Calculated properties

rev-vdW-DF2 gives the band of the O-H stretch of hydrogen-bonded OH bonded to Si (one mode per cell) at the reacting site before the step O-HfCl3* + N2H4 → O-HfCl2(NHNH2)* + HCl (earlier: HfCl4 binds at O-H and loses Cl as HCl) on α-cristobalite SiO<sub>2</sub>(101) with a single-silanol density of 4.9 nm⁻² (in-plane cell area of 1.6 nm²) (remark: such values missed their lab check in r2SCAN+rVV10) a ν̃_harm of 3487 1/cm.
transition-state theory on ωB97M-V//r2SCAN+rVV10 gives the reaction W(CO)6 → W(CO)5* + CO (neutral ligand's displacement) on hydroxylated (0001) surface of α-Al<sub>2</sub>O<sub>3</sub> with a bridging OH density of 15.3 nm⁻² (A = 1.37 nm² per surface cell) (remark: not checked against measurements; a lower path may exist) a log10(rate/s⁻¹) per free site from the gas at 1 Torr, 100 °C of -14.1, a log10(rate/s⁻¹) per free site from the gas at 1 Torr, 200 °C of -10.9, a log10(rate/s⁻¹) per free site from the gas at 1 Torr, 300 °C of -8.7, a log10(rate/s⁻¹) per free site from the gas at 1 Torr, 400 °C of -7.2, a log10[k(100 °C)/s⁻¹], starting from the adsorbed state of -7.6 and a log10[k(200 °C)/s⁻¹], starting from the adsorbed state of -3.2.